Relaxed structures from a DFT study of the aqueous cleavage of the Si-H bond of SiH(GeH3)2-H (a cluster model of SiGe) by water (helped by NH3); 3 further explicit waters

They can include metastable forms and fragments. Learned potentials proposed many of the starting structures.

The reactants' complex (2 Ge, 19 H, 1 N, 4 O and 1 Si atoms, singlet), relaxed in B3LYP-D4 in a continuum of water:
27
pbc="F F F"
Ge -2.169 0.268 -2.427
Si -1.073 -1.253 -0.943
Ge -2.203 -1.253 1.163
H 0.35 -0.868 -0.768
O 3.113 1.03 -0.813
N 1.56 -2.04 1.987
O 1.732 0.634 1.601
O 0.956 2.415 -2.014
O -0.203 2.197 0.464
H -1.271 0.631 -3.631
H -2.536 1.575 -1.696
H -3.471 -0.358 -2.97
H -1.108 -2.622 -1.527
H -1.646 -2.319 2.129
H -2.076 0.126 1.843
H -3.705 -1.54 0.953
H 2.419 1.501 -1.323
H 0.652 -2.336 2.354
H 1.684 -2.524 1.094
H 2.271 -2.408 2.622
H 1.657 -0.365 1.776
H 2.126 1.014 2.401
H 0.423 1.587 0.927
H 2.691 0.878 0.061
H 0.419 2.32 -1.189
H 0.492 1.887 -2.682
H -1.084 1.82 0.609

The products' complex (2 Ge, 19 H, 1 N, 4 O and 1 Si atoms, singlet), relaxed in B3LYP-D4 in a continuum of water:
27
pbc="F F F"
Ge -3.061 0.272 -0.242
Si -1.064 -0.045 -1.542
Ge -0.76 -2.41 -1.845
H -0.652 -1.497 1.945
O 2.583 0.255 2.365
N 0.185 1.63 1.621
O 2.304 -0.823 -0.131
O 1.516 2.713 -1.894
O 0.224 0.643 -0.845
H -3.352 1.77 0.03
H -4.315 -0.308 -0.939
H -2.964 -0.411 1.143
H -1.352 0.522 -2.899
H -0.534 -3.137 -0.498
H 0.467 -2.738 -2.732
H -1.986 -3.079 -2.514
H 2.478 -0.43 3.043
H 0.263 2.651 1.628
H 0.138 1.263 0.609
H -0.657 1.356 2.136
H 1.025 1.206 2.07
H 1.501 -0.299 -0.434
H 2.018 -1.749 -0.144
H 2.383 2.371 -2.158
H 0.04 -1.42 2.253
H 2.539 -0.228 1.499
H 1.032 1.92 -1.524

An intermediate (2 Ge, 19 H, 1 N, 4 O and 1 Si atoms, singlet), relaxed in B3LYP-D4 in a continuum of water:
27
pbc="F F F"
Ge -1.722 3.251 -0.368
Si 0.256 1.476 -0.522
Ge -1.007 0.378 -2.231
H -0.077 1.158 0.89
O 2.289 -0.401 2.066
N 1.057 -2.381 -0.625
O 1.668 0.316 -0.468
O -0.188 -1.204 2.929
O -1.415 -2.167 0.69
H -3.183 2.788 0.018
H -2.056 4.184 -1.598
H -1.501 4.356 0.742
H 1.114 2.639 -0.884
H -1.381 1.342 -3.383
H -0.325 -0.854 -2.893
H -2.348 -0.139 -1.649
H 2.914 -1.14 2.024
H 0.712 -0.907 2.637
H 1.006 -2.74 -1.584
H 1.376 -1.376 -0.63
H 1.71 -2.956 -0.083
H 2.15 -0.122 1.122
H 2.381 0.531 -1.09
H -0.598 -0.415 3.316
H -1.047 -1.759 1.515
H -1.89 -1.451 0.239
H 0.106 -2.408 -0.181

An intermediate (2 Ge, 19 H, 1 N, 4 O and 1 Si atoms, singlet), relaxed in B3LYP-D4 in a continuum of water:
27
pbc="F F F"
Ge -2.186 -1.186 -1.596
Si -2.318 0.239 0.325
Ge -2.655 2.51 -0.338
H 3.136 -0.17 -0.226
O 2.861 -0.87 2.153
N 1.323 1.6 0.05
O 0.475 -2.024 1.373
O -0.893 0.209 1.186
O 1.573 -1.888 -1.164
H -1.905 -2.654 -1.21
H -1.051 -0.72 -2.535
H -3.506 -1.146 -2.396
H -3.452 -0.212 1.182
H -3.981 2.664 -1.111
H -1.505 2.969 -1.26
H -2.694 3.458 0.881
H 3.04 -0.596 1.197
H 3.586 -1.474 2.377
H 1.041 1.977 -0.861
H 2.11 0.869 -0.083
H 1.302 -1.696 1.803
H 0.75 -2.097 0.427
H 0.501 1.145 0.503
H 1.661 2.369 0.638
H -0.418 -0.674 1.302
H 0.988 -1.419 -1.78
H 2.219 -1.185 -0.837
